Relaxed structures from a DFT study of a regular Si-Si bond near the interface of SiO2 on relaxed Si0.75Ge0.25(001)

They can include metastable forms and reference structures, such as a clean host or a free molecule. Learned potentials proposed many of the starting structures, and made any amorphous part.

A periodic cell (Ge24H4O72Si112, charge +2), relaxed in r2SCAN:
212
Lattice="10.9898 0 0 0 10.9898 0 0.0872 0.6446 30.3031" pbc="T T T"
H 2.737 8.356 0.027
O 10.644 5.263 0.138
O 10.905 0.381 0.321
O 5.285 9.12 0.42
O 3.504 10.947 0.383
Ge 6.596 1.201 0.512
Ge 1.723 7.324 0.5
Si 4.679 4.697 0.678
Si 6.573 6.253 0.699
Si 0.949 1.549 0.814
Si 9.853 10.193 0.757
Si 9.511 4.363 0.858
Si 5.769 8.233 1.711
Si 2.737 0.397 1.791
Si 5.589 2.904 1.921
Si 2.862 5.702 1.864
Si 0.108 8.492 1.902
Si 8.189 0.215 2.034
Si 10.817 2.979 2.198
Si 8.21 5.658 2.25
Si 4.143 1.617 3.248
Si 1.445 4.344 3.248
Si 4.196 7.103 3.206
Si 1.523 9.827 3.209
Si 9.685 7.149 3.294
Si 6.942 9.669 3.255
Si 6.92 4.16 3.442
Si 9.513 1.554 3.46
Ge 5.5 0.119 4.6
Si 2.854 8.461 4.632
Ge 0.064 0.141 4.663
Si 2.798 2.973 4.656
Ge 0.049 5.703 4.668
Ge 5.491 5.665 4.674
Si 8.328 8.451 4.718
Si 8.261 2.914 4.883
Ge 1.461 7.101 6.048
Ge 6.865 1.488 6.123
Ge 1.436 1.584 6.054
Si 4.13 4.298 6.083
Si 9.678 4.319 6.106
Ge 6.941 7.044 6.065
Si 4.157 9.787 6.059
Si 9.678 9.786 6.096
Si 5.534 8.438 7.447
Si 2.81 0.172 7.454
Si 0.051 2.945 7.471
Si 5.493 2.929 7.479
Si 2.795 5.681 7.467
Si 8.303 5.668 7.487
Si 0.051 8.435 7.482
Si 8.31 11.135 7.489
Si 4.139 1.561 8.822
Si 9.66 1.568 8.804
Si 1.434 4.295 8.806
Si 6.927 4.272 8.803
Si 4.159 7.07 8.791
Si 9.651 7.064 8.817
Si 1.447 9.789 8.814
Si 6.923 9.775 8.806
Si 2.801 2.949 10.197
Si 8.313 2.93 10.195
Ge 11.01 5.643 10.202
Ge 5.519 5.661 10.187
Si 2.816 8.428 10.204
Si 8.279 8.434 10.19
Ge 0.049 11.168 10.213
Ge 5.541 11.165 10.209
Ge 1.45 1.599 11.623
Ge 6.95 1.587 11.62
Si 4.145 4.291 11.583
Si 9.644 4.268 11.605
Ge 1.439 7.026 11.588
Ge 6.912 7.065 11.593
Si 4.171 9.778 11.585
Si 9.629 9.779 11.556
Si 10.971 8.394 12.909
Si 0.042 2.966 13.028
Si 5.549 3.006 12.98
Si 2.784 5.606 13.005
Si 8.281 5.65 12.957
Si 5.501 8.419 12.999
Si 2.858 11.174 12.963
Si 8.331 11.151 12.988
Si 1.38 9.778 14.149
Si 4.251 1.589 14.307
Si 9.658 1.589 14.346
Si 4.081 7.043 14.325
Si 9.655 6.978 14.296
Si 6.972 9.736 14.299
Si 1.439 4.268 14.448
Si 6.876 4.406 14.374
Si 8.289 3.023 15.649
Si 2.644 8.417 15.58
Ge 0.077 11.131 15.649
Si 8.335 8.368 15.663
Ge 5.675 11.167 15.674
Si 2.827 2.82 15.76
Ge 0.055 5.718 15.835
Ge 5.466 5.808 15.812
Ge 3.749 10.14 16.725
Si 2.011 0.814 16.86
Si 10.111 9.335 16.865
Si 7.109 1.579 17.017
Si 0.875 7.702 16.984
Si 4.195 4.235 17.097
Ge 9.745 4.132 17.212
Si 6.883 7.251 17.165
H 10.757 3.063 17.637
O 8.362 0.957 17.898
O 7.524 6.108 18.117
O 3.254 5.081 18.181
O 6.309 8.399 18.192
H 3.946 9.733 18.172
Si 5.461 2.618 18.294
O 9.714 9.758 18.408
O 1.835 0.669 18.515
O 1.109 7.603 18.624
O 4.331 1.497 18.698
Si 8.724 5.425 18.957
Si 8.826 10.938 19.078
O 0.848 5.119 19.305
Si 2.883 1.512 19.432
O 2.221 2.964 19.357
Si 2.341 4.54 19.417
O 9.746 6.599 19.436
O 6.104 3.136 19.681
Si 0.358 6.618 19.674
Si 6.444 9.072 19.669
O 7.454 10.326 19.673
O 9.708 0.718 20.205
O 4.986 9.591 20.177
O 8.069 4.744 20.275
Si 6.612 4.215 20.759
O 2.954 4.916 20.85
O 5.52 5.401 20.825
O 6.986 8.004 20.773
O 3.78 7.382 20.874
O 3.109 1.079 20.953
O 0.753 6.933 21.196
Si 4.099 5.89 21.405
Si 4.173 8.862 21.389
Si 10.238 11.297 21.689
O 2.847 9.655 21.832
O 9.914 9.722 21.827
O 0.831 0.477 21.966
Si 2.414 11.195 22.12
O 6.749 3.457 22.164
Si 6.722 8.035 22.381
O 5.246 8.688 22.615
O 9.412 1.122 22.808
Si 0.429 6.651 22.752
O 6.835 6.533 22.943
O 4.037 5.845 23.013
O 10.922 5.152 23.115
O 10.109 7.496 23.128
Si 9.428 8.935 23.144
O 7.818 8.915 23.159
O 2.97 0.589 23.584
O 1.744 6.992 23.638
Si 6.33 3.094 23.678
O 4.964 2.252 23.755
Si 9.036 1.832 24.209
Si 3.094 6.322 24.241
O 7.468 2.147 24.29
O 9.886 3.176 24.335
Si 10.027 4.761 24.411
Si 7.037 5.873 24.407
O 6.199 4.488 24.5
O 8.597 5.502 24.545
O 9.925 9.601 24.494
Si 3.913 1.389 24.623
O 2.771 5.025 25.135
O 3.889 7.394 25.155
O 2.987 2.425 25.444
O 9.361 0.928 25.502
O 6.495 6.943 25.51
O 4.643 11.422 25.725
O 10.832 5.147 25.758
Si 10.069 10.51 25.778
O 0.666 10.694 26.022
Si 3.138 3.853 26.163
Si 5.125 7.514 26.197
O 5.218 9.051 26.699
O 4.593 4.035 26.849
Si 4.484 10.46 27.025
O 9.405 9.801 27.084
Si 10.567 5.113 27.335
O 2.905 10.25 27.316
O 2.151 3.895 27.421
Si 1.431 10.86 27.429
O 4.861 6.588 27.506
O 9.074 5.647 27.691
O 1.368 1.418 27.842
O 10.704 3.606 27.964
Si 5.127 5.059 27.97
O 0.652 6.141 28.01
O 6.694 4.69 28.122
Si 1.175 2.949 28.256
O 5.063 11.093 28.43
Si 10.042 9.522 28.533
O 0.611 10 28.537
Si 7.942 5.426 28.809
O 10.065 7.98 28.982
Si 0.297 6.971 29.35
O 4.423 4.897 29.431
O 7.378 6.806 29.501
H 7.407 2.399 29.602
O 9.226 10.33 29.679
O 1.539 3.05 29.831
O 8.563 4.484 30.002
Si 5.058 11.215 30.055

A periodic cell (Ge24H4O72Si112), relaxed in r2SCAN:
212
Lattice="10.9898 0 0 0 10.9898 0 0.0872 0.6446 30.3031" pbc="T T T"
O 10.627 5.324 0.121
H 2.842 8.319 0.065
O 5.609 9.113 0.212
Ge 7.157 1.238 0.31
O 0.284 0.3 0.454
Si 4.758 4.667 0.634
Ge 1.807 7.31 0.56
Si 6.583 6.273 0.662
O 4.36 0.23 0.766
Si 10.095 10.207 0.844
Si 9.474 4.459 0.877
Si 1.087 1.616 1.004
Si 5.849 8.245 1.607
Si 5.88 2.865 1.655
Si 2.925 5.641 1.878
Si 0.249 8.52 1.991
Si 8.388 0.178 2.07
Si 10.731 3.026 2.141
Si 4.56 1.021 2.244
Si 8.197 5.741 2.251
Si 2.423 1.044 2.87
Si 1.36 4.361 3.234
Si 4.213 7.14 3.163
Si 7.064 9.585 3.191
Si 9.731 7.171 3.327
Si 6.938 4.147 3.386
Si 9.557 1.57 3.53
Si 1.47 9.918 3.49
Ge 5.542 11.026 4.338
Si 2.487 2.79 4.56
Ge 5.436 5.589 4.595
Ge 0.022 5.694 4.671
Si 2.858 8.434 4.659
Si 8.327 8.376 4.725
Si 8.242 2.918 4.862
Ge 10.892 11.089 4.856
Si 4.032 4.133 5.923
Ge 6.8 1.441 6.009
Ge 6.878 6.977 6.035
Si 4.187 9.815 5.979
Si 9.64 4.315 6.121
Ge 1.436 7.073 6.059
Ge 1.286 1.556 6.196
Si 9.541 9.719 6.204
Si 5.435 2.864 7.372
Si 2.753 5.57 7.37
Si 5.499 8.426 7.384
Si 2.797 11.137 7.412
Si 10.931 2.947 7.537
Si 8.256 5.649 7.467
Si 11.004 8.395 7.486
Si 8.184 11.122 7.483
Si 6.865 4.222 8.747
Si 4.114 7.011 8.709
Si 4.106 1.537 8.797
Si 9.56 1.533 8.82
Si 1.39 4.275 8.813
Si 9.607 7.032 8.824
Si 6.85 9.741 8.814
Si 1.425 9.763 8.791
Ge 5.48 5.631 10.116
Si 2.785 8.374 10.142
Si 2.772 2.924 10.161
Si 8.234 2.906 10.174
Ge 10.97 5.621 10.191
Si 8.243 8.419 10.163
Ge 5.481 11.138 10.19
Ge 11 11.141 10.168
Si 9.598 9.758 11.539
Ge 1.416 1.575 11.593
Ge 6.896 1.558 11.615
Si 9.595 4.235 11.583
Si 4.115 4.274 11.552
Ge 1.403 7.009 11.574
Ge 6.872 7.031 11.555
Si 4.122 9.739 11.56
Si 8.245 5.63 12.92
Si 10.943 8.38 12.88
Si 2.817 11.146 12.93
Si 11.001 2.942 12.989
Si 5.508 2.992 12.952
Si 2.76 5.589 12.968
Si 5.473 8.394 12.958
Si 8.302 11.133 12.956
Si 1.345 9.763 14.137
Si 4.216 1.574 14.285
Si 9.635 1.568 14.319
Si 4.058 7.024 14.301
Si 9.623 6.96 14.266
Si 6.94 9.72 14.273
Si 1.415 4.248 14.412
Si 6.847 4.388 14.35
Si 8.27 3.004 15.614
Si 2.624 8.403 15.554
Si 8.316 8.359 15.634
Ge 0.057 11.125 15.636
Ge 5.657 11.16 15.649
Si 2.8 2.813 15.742
Ge 11.033 5.71 15.789
Ge 5.45 5.804 15.792
Ge 3.729 10.127 16.704
Si 1.993 0.809 16.847
Si 10.1 9.317 16.838
Si 7.106 1.567 16.998
Si 0.863 7.678 16.961
Si 4.189 4.223 17.075
Si 6.882 7.244 17.148
Ge 9.74 4.12 17.157
H 10.752 3.06 17.609
O 8.36 0.948 17.896
O 7.532 6.107 18.109
O 3.282 5.058 18.209
O 6.331 8.386 18.21
H 3.929 9.718 18.154
Si 5.465 2.616 18.266
O 9.708 9.733 18.393
O 1.834 0.68 18.515
O 1.103 7.57 18.61
O 4.343 1.478 18.659
Si 8.736 5.396 18.915
Si 8.843 10.928 19.06
O 0.881 5.093 19.35
Si 2.913 1.495 19.415
O 2.263 2.952 19.426
Si 2.38 4.529 19.45
O 9.758 6.555 19.442
O 6.043 3.145 19.689
Si 0.368 6.593 19.674
Si 6.481 9.06 19.678
O 7.48 10.325 19.694
O 9.752 0.702 20.179
O 8.079 4.699 20.23
O 5.026 9.567 20.215
Si 6.623 4.209 20.741
O 7.05 8.005 20.787
O 3.188 1.039 20.927
O 2.992 4.926 20.884
O 5.564 5.426 20.852
O 3.803 7.384 20.973
O 0.753 6.934 21.2
Si 4.143 5.882 21.456
Si 4.237 8.863 21.452
Si 10.303 11.312 21.66
O 9.984 9.743 21.846
O 0.898 0.494 21.937
O 2.932 9.673 21.93
Si 2.483 11.224 22.129
O 6.782 3.467 22.154
Si 6.813 8.036 22.395
O 5.337 8.682 22.654
O 9.491 1.153 22.776
Si 0.516 6.703 22.778
O 6.95 6.535 22.961
O 4.114 5.794 23.07
O 11.034 5.224 23.233
O 10.241 7.582 23.209
O 7.904 8.924 23.178
Si 9.511 8.993 23.188
O 3.015 0.696 23.581
O 1.868 7.061 23.598
Si 6.397 3.117 23.678
O 4.952 2.427 23.788
Si 9.037 1.865 24.15
O 7.438 2.011 24.21
O 9.697 3.31 24.187
Si 3.166 6.356 24.266
O 6.461 4.489 24.542
Si 10.085 4.821 24.488
Si 7.179 5.937 24.451
O 9.967 9.716 24.526
Si 3.939 1.501 24.637
O 8.761 5.733 24.672
O 3.968 7.45 25.143
O 2.749 5.113 25.2
O 9.481 1.069 25.479
O 2.986 2.499 25.478
O 6.562 7.009 25.507
O 4.724 0.548 25.702
Si 10.166 10.643 25.798
O 10.907 4.916 25.873
O 0.769 10.819 26.022
Si 3.156 3.926 26.207
Si 5.2 7.602 26.19
O 5.314 9.152 26.651
O 4.651 4.15 26.778
Si 4.604 10.571 27.013
O 9.51 9.969 27.122
O 3.028 10.347 27.289
Si 1.549 10.933 27.435
O 2.259 3.931 27.532
Si 10.663 5.077 27.455
O 4.924 6.689 27.497
O 9.158 5.629 27.709
O 1.471 1.469 27.912
Si 5.178 5.146 27.935
O 0.715 6.194 28.029
O 6.744 4.766 28.063
O 10.86 3.645 28.233
Si 1.346 2.975 28.44
O 5.2 11.226 28.392
O 0.765 10.003 28.498
Si 10.176 9.611 28.552
Si 7.978 5.489 28.796
O 10.137 8.056 28.942
O 4.445 4.961 29.366
Si 0.346 7.033 29.376
H 8.196 2.27 29.498
O 7.411 6.877 29.454
O 9.451 10.448 29.724
O 1.834 2.982 29.985
O 8.545 4.563 30.006
Si 5.561 11.298 29.997

A periodic cell (Ge24H4O72Si112, charge +1, net moment 1 μB), relaxed in r2SCAN:
212
Lattice="10.9898 0 0 0 10.9898 0 0.0872 0.6446 30.3031" pbc="T T T"
H 2.732 8.35 0.033
O 10.637 5.257 0.139
O 10.906 0.378 0.312
O 5.281 9.123 0.425
O 3.502 10.951 0.382
Ge 6.597 1.205 0.527
Ge 1.721 7.322 0.523
Si 4.681 4.703 0.69
Si 6.567 6.26 0.709
Si 0.948 1.544 0.822
Si 9.854 10.194 0.769
Si 9.503 4.365 0.876
Si 5.766 8.234 1.718
Si 2.733 0.401 1.795
Si 5.587 2.907 1.929
Si 2.865 5.702 1.876
Si 0.105 8.497 1.913
Si 8.192 0.213 2.041
Si 10.817 2.975 2.195
Si 8.203 5.663 2.255
Si 4.199 7.104 3.22
Si 1.526 9.829 3.222
Si 4.141 1.616 3.257
Si 1.441 4.342 3.257
Si 9.682 7.151 3.307
Si 6.937 9.67 3.264
Si 9.514 1.554 3.471
Si 6.919 4.161 3.455
Ge 5.497 0.12 4.603
Si 2.853 8.461 4.637
Ge 0.061 0.143 4.666
Si 2.795 2.972 4.658
Ge 0.047 5.703 4.669
Ge 5.492 5.659 4.679
Si 8.328 8.454 4.721
Si 8.263 2.913 4.885
Ge 6.863 1.49 6.129
Ge 1.434 1.585 6.062
Si 4.125 4.299 6.091
Si 9.676 4.321 6.114
Ge 6.939 7.046 6.072
Ge 1.456 7.101 6.056
Si 4.154 9.789 6.068
Si 9.675 9.789 6.106
Si 5.533 8.44 7.444
Si 2.807 0.173 7.453
Si 0.048 2.947 7.469
Si 5.492 2.929 7.475
Si 2.79 5.681 7.465
Si 8.302 5.67 7.484
Si 0.048 8.436 7.48
Si 8.307 11.14 7.488
Si 4.136 1.563 8.825
Si 9.658 1.57 8.808
Si 1.43 4.296 8.81
Si 6.925 4.273 8.805
Si 4.156 7.072 8.793
Si 9.647 7.066 8.822
Si 1.444 9.791 8.818
Si 6.921 9.777 8.808
Si 8.311 2.933 10.188
Si 2.8 2.952 10.189
Ge 11.005 5.644 10.195
Ge 5.517 5.662 10.177
Si 2.814 8.43 10.196
Si 8.277 8.437 10.183
Ge 0.046 11.169 10.207
Ge 5.538 11.166 10.201
Ge 1.45 1.602 11.621
Ge 6.948 1.588 11.617
Si 4.144 4.293 11.58
Si 9.64 4.269 11.604
Ge 1.435 7.028 11.585
Ge 6.909 7.065 11.589
Si 4.169 9.781 11.584
Si 9.626 9.781 11.556
Si 8.277 5.652 12.946
Si 10.969 8.395 12.897
Si 0.04 2.967 13.018
Si 5.547 3.007 12.967
Si 2.782 5.608 12.993
Si 5.5 8.42 12.988
Si 2.856 11.176 12.955
Si 8.328 11.153 12.978
Si 1.376 9.78 14.143
Si 4.251 1.593 14.302
Si 9.655 1.591 14.338
Si 4.079 7.044 14.317
Si 9.652 6.98 14.289
Si 6.968 9.739 14.293
Si 1.438 4.269 14.439
Si 6.873 4.406 14.365
Si 8.284 3.02 15.638
Si 2.642 8.417 15.569
Ge 0.075 11.135 15.64
Si 8.334 8.371 15.653
Ge 5.675 11.17 15.665
Si 2.824 2.823 15.752
Ge 0.056 5.721 15.82
Ge 5.464 5.808 15.8
Ge 3.747 10.141 16.712
Si 2.008 0.816 16.849
Si 10.113 9.337 16.855
Si 7.107 1.579 17.01
Si 0.875 7.7 16.974
Si 4.196 4.234 17.088
Ge 9.742 4.135 17.192
Si 6.884 7.25 17.152
H 10.752 3.068 17.631
O 8.356 0.959 17.904
O 7.522 6.113 18.117
O 3.259 5.075 18.186
O 6.309 8.396 18.186
H 3.939 9.736 18.162
Si 5.461 2.619 18.282
O 9.718 9.759 18.403
O 1.835 0.67 18.51
O 1.106 7.597 18.62
O 4.333 1.494 18.69
Si 8.724 5.418 18.942
Si 8.828 10.935 19.073
O 0.851 5.111 19.308
Si 2.888 1.506 19.423
O 2.225 2.958 19.373
Si 2.345 4.534 19.416
O 9.746 6.589 19.438
O 6.089 3.134 19.682
Si 0.357 6.611 19.667
Si 6.447 9.065 19.661
O 7.461 10.316 19.679
O 9.708 0.713 20.207
O 4.992 9.587 20.178
O 8.067 4.736 20.263
Si 6.611 4.212 20.75
O 5.523 5.402 20.828
O 6.985 7.995 20.767
O 3.123 1.068 20.945
O 2.954 4.915 20.852
O 3.779 7.38 20.875
O 0.751 6.925 21.193
Si 4.1 5.888 21.405
Si 4.178 8.859 21.387
Si 10.247 11.299 21.688
O 2.855 9.652 21.839
O 9.927 9.724 21.839
O 0.841 0.479 21.958
Si 2.425 11.196 22.115
O 6.753 3.456 22.158
Si 6.725 8.029 22.375
O 5.251 8.682 22.613
Si 0.429 6.645 22.749
O 9.432 1.131 22.81
O 6.843 6.53 22.942
O 4.04 5.846 23.014
O 10.922 5.149 23.122
O 10.11 7.493 23.124
O 7.821 8.914 23.149
Si 9.43 8.932 23.146
O 2.976 0.593 23.581
O 1.745 6.989 23.635
Si 6.337 3.093 23.672
O 4.975 2.245 23.753
Si 9.047 1.833 24.213
Si 3.095 6.322 24.242
O 7.479 2.149 24.282
O 9.896 3.176 24.358
Si 10.031 4.763 24.425
Si 7.039 5.871 24.409
O 6.202 4.486 24.496
O 8.597 5.499 24.55
O 9.913 9.585 24.508
Si 3.92 1.39 24.625
O 2.774 5.028 25.138
O 3.888 7.398 25.152
O 2.997 2.432 25.439
O 9.361 0.919 25.501
O 6.492 6.944 25.506
O 4.646 11.424 25.727
O 10.833 5.16 25.768
Si 10.066 10.501 25.787
O 0.665 10.685 26.019
Si 3.142 3.856 26.169
Si 5.123 7.515 26.199
O 5.219 9.054 26.696
O 4.596 4.04 26.854
Si 4.486 10.463 27.033
O 9.404 9.801 27.095
Si 10.569 5.119 27.348
O 2.905 10.251 27.308
O 2.15 3.893 27.421
Si 1.43 10.859 27.427
O 4.859 6.589 27.504
O 9.074 5.649 27.699
O 1.365 1.421 27.821
O 10.705 3.606 27.961
Si 5.13 5.063 27.98
O 0.657 6.142 28.021
O 6.699 4.698 28.119
Si 1.174 2.947 28.26
O 5.062 11.094 28.436
Si 10.044 9.522 28.547
O 0.613 10.002 28.536
Si 7.943 5.429 28.823
O 10.072 7.978 28.983
O 4.426 4.902 29.437
Si 0.303 6.97 29.367
O 7.374 6.811 29.505
H 7.404 2.394 29.609
O 9.228 10.329 29.686
O 1.543 3.039 29.829
O 8.561 4.484 30.01
Si 5.06 11.22 30.068

A periodic cell (Ge24H4O72Si112), relaxed in r2SCAN:
212
Lattice="10.9898 0 0 0 10.9898 0 0.0872 0.6446 30.3031" pbc="T T T"
O 0.406 0.018 0.141
H 2.683 8.368 0.09
Si 1.9 0.709 0.232
O 10.702 5.171 0.173
Ge 6.432 1.201 0.517
O 4.997 9.206 0.49
Ge 1.705 7.335 0.62
Si 4.697 4.763 0.73
Si 10.063 10.196 0.689
Si 6.644 6.271 0.763
Si 9.697 4.141 0.922
Si 5.711 8.317 1.7
Si 8.286 0.293 1.887
Si 2.882 5.744 1.944
Si 5.493 2.923 1.966
Si 0.074 8.506 1.997
Si 0.168 2.732 2.31
Si 8.301 5.526 2.271
Si 2.036 0.997 2.437
Si 6.961 9.78 3.175
Si 4.175 7.206 3.254
Si 4.032 1.767 3.397
Si 1.455 4.414 3.362
Si 9.634 7.147 3.351
Si 1.303 9.944 3.42
Si 9.491 1.607 3.489
Si 6.85 4.19 3.493
Ge 5.465 0.184 4.57
Ge 5.449 5.731 4.701
Ge 0.019 5.762 4.72
Si 8.258 8.505 4.698
Si 2.803 8.576 4.66
Si 2.783 3.122 4.831
Ge 10.836 0.171 4.853
Si 8.222 2.963 4.889
Ge 6.818 1.544 6.144
Ge 1.368 1.641 6.111
Si 9.641 4.363 6.143
Ge 6.9 7.107 6.092
Ge 1.425 7.181 6.095
Si 4.142 9.859 6.087
Si 4.117 4.423 6.214
Si 9.527 9.788 6.228
Si 2.774 0.232 7.463
Si 5.476 2.988 7.51
Si 10.989 3 7.511
Si 8.273 5.724 7.492
Si 2.747 5.782 7.529
Si 5.494 8.495 7.463
Si 10.986 8.477 7.524
Si 8.204 0.198 7.552
Si 4.098 1.621 8.848
Si 9.609 1.613 8.841
Si 6.907 4.328 8.836
Si 1.387 4.355 8.845
Si 4.124 7.149 8.845
Si 1.411 9.846 8.839
Si 9.61 7.1 8.862
Si 6.848 9.823 8.87
Ge 5.475 0.227 10.236
Ge 11.003 0.227 10.219
Si 2.765 3.004 10.203
Si 8.281 2.982 10.212
Ge 5.487 5.711 10.188
Ge 10.964 5.683 10.229
Si 2.778 8.495 10.226
Si 8.238 8.481 10.201
Ge 1.423 1.646 11.637
Ge 6.915 1.631 11.633
Si 4.12 4.337 11.593
Si 9.612 4.301 11.638
Ge 1.408 7.071 11.604
Ge 6.882 7.1 11.611
Si 4.126 9.831 11.627
Si 9.6 9.82 11.568
Si 10.943 8.434 12.902
Si 5.518 3.047 12.976
Si 11.011 3.001 13.034
Si 2.76 5.647 12.997
Si 8.249 5.684 12.963
Si 5.474 8.455 12.998
Si 2.818 11.222 12.982
Si 8.303 11.193 12.977
Si 1.345 9.813 14.159
Si 4.23 1.633 14.317
Si 9.635 1.619 14.345
Si 9.637 7.012 14.29
Si 4.06 7.072 14.327
Si 6.95 9.773 14.291
Si 1.428 4.302 14.446
Si 6.849 4.431 14.379
Si 8.266 3.04 15.642
Si 2.622 8.445 15.572
Si 8.324 8.407 15.642
Ge 0.046 11.164 15.654
Ge 5.659 11.197 15.661
Si 2.806 2.857 15.768
Ge 0.048 5.755 15.812
Ge 5.443 5.834 15.808
Ge 3.732 10.169 16.707
Si 1.988 0.839 16.844
Si 10.103 9.352 16.859
Si 7.102 1.585 17.011
Si 0.868 7.719 16.981
Si 4.195 4.249 17.102
Si 6.879 7.279 17.124
Ge 9.738 4.165 17.169
H 10.744 3.101 17.625
O 8.335 0.959 17.929
O 7.537 6.169 18.109
O 6.295 8.434 18.149
O 3.267 5.061 18.231
H 3.921 9.77 18.159
Si 5.463 2.623 18.273
O 9.708 9.757 18.414
O 1.821 0.668 18.507
O 1.115 7.601 18.629
O 4.319 1.511 18.673
Si 8.736 5.45 18.912
Si 8.822 10.932 19.086
O 0.852 5.106 19.321
Si 2.882 1.493 19.416
O 2.2 2.938 19.414
Si 2.337 4.513 19.441
O 9.759 6.604 19.451
Si 6.447 9.054 19.639
O 6.11 3.093 19.684
Si 0.371 6.612 19.673
O 7.469 10.297 19.712
O 9.717 0.702 20.218
O 8.081 4.742 20.217
O 4.998 9.569 20.181
Si 6.652 4.183 20.725
O 6.968 7.927 20.699
O 5.531 5.343 20.828
O 3.791 7.335 20.829
O 3.151 1.016 20.922
O 2.947 4.88 20.883
O 0.778 6.905 21.203
Si 4.113 5.852 21.39
Si 4.191 8.805 21.369
Si 10.283 11.26 21.679
O 2.877 9.602 21.844
O 9.98 9.678 21.801
O 0.878 11.433 21.951
O 6.888 3.428 22.123
Si 2.461 11.154 22.1
Si 6.743 7.946 22.31
O 5.266 8.581 22.587
O 9.481 1.071 22.825
Si 0.47 6.621 22.761
O 6.929 6.455 22.885
O 4.084 5.846 22.998
O 7.831 8.867 23.042
O 10.134 7.452 23.123
Si 9.436 8.883 23.088
O 11 5.122 23.167
O 3.035 0.568 23.554
O 5.08 2.173 23.611
Si 6.43 3.043 23.616
O 1.789 6.982 23.639
Si 9.129 1.788 24.228
Si 3.139 6.297 24.231
O 7.566 2.134 24.29
O 10.007 3.115 24.358
O 6.234 4.428 24.442
Si 7.1 5.797 24.355
Si 4.048 1.353 24.542
Si 10.105 4.706 24.458
O 8.649 5.403 24.533
O 9.829 9.556 24.46
O 2.823 4.981 25.095
O 3.94 7.34 25.164
O 3.189 2.41 25.397
O 6.56 6.876 25.438
O 9.447 0.881 25.521
O 4.829 11.392 25.604
Si 10.111 10.427 25.742
O 10.864 5.099 25.826
O 0.733 10.532 25.859
Si 3.235 3.833 26.137
Si 5.218 7.468 26.155
O 5.355 9.021 26.557
O 4.644 4.089 26.884
Si 4.632 10.425 26.9
O 9.489 9.712 27.055
O 3.034 10.256 27.11
O 2.167 3.803 27.318
Si 1.521 10.751 27.252
Si 10.639 5.058 27.418
O 5 6.611 27.51
O 1.319 1.317 27.62
O 9.139 5.561 27.775
O 10.792 3.549 28.046
Si 5.199 5.086 28.028
O 0.726 6.093 28.076
Si 1.25 2.823 28.183
O 6.748 4.652 28.207
O 5.247 10.975 28.31
O 0.768 9.83 28.355
Si 10.175 9.449 28.492
Si 8.021 5.342 28.917
O 10.131 7.928 29.005
Si 0.355 6.919 29.431
O 4.443 4.984 29.459
H 7.082 2.486 29.559
O 7.461 6.741 29.566
O 9.422 10.351 29.602
O 1.8 2.754 29.701
Si 4.887 11.207 29.901
O 3.276 11.555 29.886
O 8.658 4.371 30.076
